First-principles data

| Formula | Symmetry | Functional | Result |
|---|---|---|---|
| KNiBr3 | Pnma | r²SCAN+U+rVV10 shifted to the HSE06 gap | photon energy hν at the 1 per micron onset of direct absorption 3.60 eV; computed absorption onset relative to the band gap 0.17 eV; photon energy hν at the 10 per micron onset of direct absorption 3.84 eV; coefficient of direct absorption for 589 nm light 0.00 per μm; theoretical maximum power conversion efficiency of a 0.5 μm thick solar cell from direct absorption 1.0 % |
| Sr2AuZn4Ge3 | P-4m2 | r2SCAN | optical dielectric constant (real part, 633 nm) 7.6; ε2 at 633 nm 17 |
| Ba2Cu2IrO6 | C2/m | r²SCAN+U | principal EFG component Vzz at the Ba site -3.19 ×10²¹ V/m²; barium electric field gradient (EFG) asymmetry parameter 0.33; magnitude of the Ba quadrupole coupling constant 18.2 MHz; highest Ba NQR frequency 9.28 MHz; principal EFG component Vzz at the Cu site 13.2 ×10²¹ V/m²; copper electric field gradient (EFG) asymmetry parameter 0.09 |
| PdC10N2H8Br2Cl2 | P-1 | r²SCAN+rVV10 | principal EFG component Vzz at the N site -3.88 ×10²¹ V/m²; nitrogen electric field gradient (EFG) asymmetry parameter 0.14; magnitude of the N quadrupole coupling constant 1.92 MHz; highest N NQR frequency 1.50 MHz; principal EFG component Vzz at the Br site 76.0 ×10²¹ V/m²; bromine electric field gradient (EFG) asymmetry parameter 0.10 |
| YSnBi | Cmcm | r²SCAN+rVV10 | rigidity modulus 35.0 GPa; modulus of elasticity 88.5 GPa; ν 0.26; mass density 8.29 g/cm^3; inverse volume compressibility 60.8 GPa; universal anisotropic index 0.48 |
| InGa2Sn3 | Pn-3m | r2SCAN | reflection dip wavelength λ_dip 430 nm; reflectance R(λ_dip) 71 % |
| C11H18INO6 | P21 | r²SCAN+rVV10 | C 2p electron count per atom (filled states) 2.6; band center ε_2p − E_VBM of occupied C states -5.08 eV; H 1s electron count per atom (filled states) 0.7; band center ε_1s − E_VBM of occupied H states -5.06 eV; O 2p electron count per atom (filled states) 4.5; band center ε_2p − E_VBM of occupied O states -3.35 eV |
| Ti6VTe2 | P-62m | r2SCAN | Ti 3d partial density of states at the Fermi level per eV per Ti atom 0.73; V 3d partial density of states at the Fermi level per eV per V atom 0.55; Te 5s partial density of states at the Fermi level per eV per Te atom 0.004; Te 5p partial density of states at the Fermi level per eV per Te atom 0.038 |
| FeIrZn | Imm2 | r2SCAN | ħω_p 5.27 eV; Fermi velocity vF (rms) 4.86 ×10⁵ m/s; product of resistivity and mean free path 10.6 ×10⁻¹⁶ Ω m²; ωp,min 5.07 eV; ħω_p (max) 5.37 eV; ρλ product along the best axis 9.57 ×10⁻¹⁶ Ω m² |
| LiCu2O2 | Pnma | r2SCAN | bulk modulus divided by modulus of rigidity 2.11; longitudinal acoustic velocity 5.46 km/s; S-wave velocity VS 2.94 km/s; average sound speed v_avg 3.29 km/s; θD 454 K; theoretical minimum κL 1.4 W/(m K) |
| HfNbV | Imma | r2SCAN | ħω_p 2.96 eV; Fermi velocity vF (rms) 2.25 ×10⁵ m/s; product of resistivity and mean free path 13.7 ×10⁻¹⁶ Ω m²; ωp,min 2.16 eV; ħω_p (max) 3.84 eV; ρλ product along the best axis 9.03 ×10⁻¹⁶ Ω m² |
| CuSn(PO4)2 | P21/m | r2SCAN | bulk modulus 37 GPa |
| Sr2PdF6 | Cmce | r2SCAN | energy separation between the two highest valence bands 0.00 eV |
| SrGa2O4 | P21 | r2SCAN | bulk modulus divided by modulus of rigidity 1.88; longitudinal acoustic velocity 5.11 km/s; S-wave velocity VS 2.85 km/s; average sound speed v_avg 3.18 km/s; θD 388 K; theoretical minimum κL 1.0 W/(m K) |
| C10H14B2CdCl4N2O4 | P-1 | r²SCAN+rVV10 | elastic constant C44 21.5 GPa; elastic constant C55 7.9 GPa; elastic constant C66 8.7 GPa; elastic constant C14 -2.5 GPa; elastic constant C15 -0.7 GPa; elastic constant C16 3.2 GPa |
| Ti4SnON2 | P-6m2 | HSE06 | computed energy band gap 0.00 eV |